SevenNet-l3i5 (machine-learned potential) predicts that YScTa (space group I4mm) has a shear modulus (Hill average) of 11.01 GPa, a Young's modulus (Hill average) of 31.77 GPa, an elastic constant C11 of 107.5 GPa, an elastic constant C12 of 75.55 GPa, an elastic constant C13 of 85.55 GPa and an elastic constant C33 of 125.7 GPa. Stillinger-Weber (force field) gives Cd6ZnTe7 (space group R3m) a shear modulus (Hill average) of 19.93 GPa, a Young's modulus (Hill average) of 52.01 GPa, an elastic constant C11 of 75.02 GPa, an elastic constant C12 of 31.80 GPa, an elastic constant C13 of 28.19 GPa and an elastic constant C33 of 73.75 GPa. PBEsol gives NaRbK2OI2 (space group I4mm) a shear modulus (Hill average) of 6.72 GPa, a Young's modulus (Hill average) of 17.55 GPa, an elastic constant C11 of 31.44 GPa, an elastic constant C12 of 6.00 GPa and an elastic constant C13 of 8.17 GPa. MACE-MPA-0 (machine-learned potential) gives TaNbGe2Si2 (space group C2/m) a shear modulus (Hill average) of 104.3 GPa, a Young's modulus (Hill average) of 259.8 GPa, a Poisson's ratio (Hill average) of 0.246, a longitudinal speed of sound in a polycrystal of 6.054 km/s, a transverse speed of sound in a polycrystal of 3.515 km/s and an elastic Debye temperature of 464.9 K. SevenNet-l3i5 (machine-learned potential) gives CaCd7O8 (space group P3m1) a shear modulus (Hill average) of 19.28 GPa, a Young's modulus (Hill average) of 54.14 GPa, an elastic constant C11 of 127.5 GPa, an elastic constant C12 of 88.15 GPa, an elastic constant C13 of 80.03 GPa and an elastic constant C33 of 103.4 GPa. MACE-MPA-0 (machine-learned potential) gives Cu2ScGaS4 (space group I-4) a shear modulus (Hill average) of 19.47 GPa, a Young's modulus (Hill average) of 53.34 GPa, an elastic constant C11 of 80.68 GPa, an elastic constant C12 of 60.02 GPa, an elastic constant C13 of 60.12 GPa and an elastic constant C33 of 92.01 GPa. PET-OMAD-S (machine-learned potential) predicts that ScZr4 (space group I4/m) has a shear modulus (Hill average) of 21.47 GPa, a Young's modulus (Hill average) of 58.71 GPa, an elastic constant C11 of 99.13 GPa, an elastic constant C12 of 54.12 GPa, an elastic constant C13 of 68.62 GPa and an elastic constant C33 of 81.91 GPa. PET-OMAD-S (machine-learned potential) predicts that Hf2MoAg (space group Fm-3m) has a shear modulus (Hill average) of 48.04 GPa, a Young's modulus (Hill average) of 130.2 GPa, an elastic constant C11 of 196.0 GPa, an elastic constant C12 of 126.3 GPa, an elastic constant C44 of 59.60 GPa and a Poisson's ratio (Hill average) of 0.355. PET-OMAD-S (machine-learned potential) predicts that CuPt-ordered In2AsSb has a shear modulus (Hill average) of 21.93 GPa, a Young's modulus (Hill average) of 56.57 GPa, an elastic constant C11 of 77.47 GPa, an elastic constant C12 of 28.52 GPa, an elastic constant C13 of 26.59 GPa and an elastic constant C33 of 85.94 GPa. PBEsol predicts that HfZrSi2As2 (space group P4mm) has a shear modulus (Hill average) of 90.32 GPa, a Young's modulus (Hill average) of 221.2 GPa, an elastic constant C11 of 243.6 GPa, an elastic constant C12 of 74.76 GPa, an elastic constant C13 of 77.75 GPa and an elastic constant C33 of 256.4 GPa. MACE-MPA-0 (machine-learned potential) gives V6ZnAu (space group Pm-3) a shear modulus (Hill average) of 28.88 GPa, a Young's modulus (Hill average) of 80.89 GPa, an elastic constant C11 of 157.5 GPa, an elastic constant C12 of 124.2 GPa, an elastic constant C44 of 41.77 GPa and a Poisson's ratio (Hill average) of 0.400. PET-OMat-S (machine-learned potential) predicts that CaAlSi (space group Cmcm) has a shear modulus (Hill average) of 37.48 GPa, a Young's modulus (Hill average) of 93.28 GPa, a Poisson's ratio (Hill average) of 0.244, a longitudinal speed of sound in a polycrystal of 6.644 km/s, a transverse speed of sound in a polycrystal of 3.865 km/s and an elastic Debye temperature of 462.8 K. MACE-MPA-0 (machine-learned potential) gives CdMnSe2 (space group Pmm2) (remark: not the ground state) a shear modulus (Hill average) of 12.75 GPa, a Young's modulus (Hill average) of 34.71 GPa, a Poisson's ratio (Hill average) of 0.362, a longitudinal speed of sound in a polycrystal of 3.507 km/s, a transverse speed of sound in a polycrystal of 1.633 km/s and an elastic Debye temperature of 179.7 K. PET-MAD-S 1.6 (machine-learned potential) predicts that Si2Se3O (space group C2) has a shear modulus (Hill average) of 22.76 GPa, a Young's modulus (Hill average) of 54.30 GPa, a highest zone-centre vibration of the computed cell of 922.9 cm⁻¹, a Poisson's ratio (Hill average) of 0.193, a longitudinal speed of sound in a polycrystal of 4.089 km/s and a transverse speed of sound in a polycrystal of 2.523 km/s. PBEsol predicts that BaSr5Ni2O8 (space group C2) has a shear modulus (Hill average) of 46.76 GPa, a Young's modulus (Hill average) of 119.6 GPa, a highest zone-centre vibration of the computed cell of 631.6 cm⁻¹, a largest spin moment on one atom of 1.238 μB, an energy of mixing from Ba3NiO4 and Sr3NiO4 in the R-3c structure of 9.940 meV/atom and a Poisson's ratio (Hill average) of 0.279. PBEsol gives NaGeAs (space group R3m) a shear modulus (Hill average) of 23.35 GPa, a Young's modulus (Hill average) of 57.98 GPa, an elastic constant C11 of 92.19 GPa, an elastic constant C12 of 20.54 GPa and an elastic constant C13 of 16.64 GPa.